crystal, space group, theory, volume per atom [Å³/atom]
tetragonal TiZr2N3, I4/mmm, PET-OMAD-S (machine-learned potential), 11.1